Simulation summary

r²SCAN+rVV10 predicts that a full inhibitor layer of pivalic acid (bound by tBuCOOH → C5H9O2* + ½ H2) on bare Ru(0001) (1.57 nm² cell, 3.8 molecules per nm²) has a mean length of the O-Ru bonds to the surface of 2.10 Å, a mean Bader charge of a molecule's largest adsorbed fragment of -0.61 e and a change in the cell's dipole moment from the uninhibited surface (positive if its positive end points outward) of 1.16 e Å.